First-principles data

Compound  Space group  Theory  Result
CrFeRu2  P4/mmm  HSE06 hybrid DFT  calculated band gap 0.00 eV
Zn6La  Pnma, no. 62  r2SCAN meta-GGA  electrons per atom (filled shells, La 5d) 3.3; band centre from the Fermi level (filled shells, La 5d) -2.49 eV; electrons per atom (filled shells, La 4f) 0.2; band centre from the Fermi level (filled shells, La 4f) -1.66 eV; electrons per atom (filled shells, Zn 3d) 10; band centre from the Fermi level (filled shells, Zn 3d) -7.70 eV
Mn2RhS6  C2/m  r2SCAN+rVV10  states at the Fermi level 0.40 per eV per atom
Ta3Ag  Cmmm  r2SCAN meta-GGA  states at the Fermi level 0.75 per eV per atom
YCe2K3O6  C2/m, no. 12  r2SCAN+U  nearest neighbours (Y–O) 2.32 Å; nearest neighbours (Ce–O) 2.42 Å; nearest neighbours (K–O) 2.79 Å
C7H11KO9S  P-1, no. 2  r2SCAN+rVV10  energy of formation -0.86 eV per atom
ZnNb3  Pm-3m, no. 221  r2SCAN meta-GGA  states at the Fermi level per eV per atom of its element (Nb 4d) 1.61; states at the Fermi level per eV per atom of its element (Zn 3d) 0.022
Mo6SbS8  R-3  r2SCAN meta-GGA  quadrupole coupling size (Sb) 10.2 MHz; highest NQR line (Sb) 3.06 MHz
PbBOF3  P21/c, no. 14  r2SCAN+rVV10 shifted to the HSE06 gap  onset of direct absorption at 1 per μm 6.77 eV; calculated onset above band gap 0.43 eV; onset of direct absorption at 10 per μm 6.95 eV; direct absorption at 589 nm 0.00 per μm; efficiency of an ideal solar cell 0.5 μm thick by direct absorption 0.0 %
AlPdZr  P63/mmc, no. 194  r2SCAN meta-GGA  quadrupole coupling size (Pd) 111 MHz; highest NQR line (Pd) 33.2 MHz; field gradient Vzz (Al) 2.55 ×10²¹ V/m²; field gradient's asymmetry (Al) 0.00; quadrupole coupling size (Al) 9.05 MHz; highest NQR line (Al) 2.72 MHz
Nb5Cr4Mn  P4/mmm  r2SCAN meta-GGA  unscreened plasma energy of free electrons 5.95 eV; least unscreened plasma energy over polarisations 5.16 eV; lowest plasmon 11.14 eV; sunlight absorbed by an opaque piece 39 %; daylight through a 10 nm film 12 %; width of hyperbolic range 0.00 eV
FeZrBC  P4/nmm, no. 129  r2SCAN meta-GGA  mean Bader charge (Zr) 2.02 e; mean Bader charge (Fe) 0.12 e; mean Bader charge (B) 0.10 e; mean Bader charge (C) -2.24 e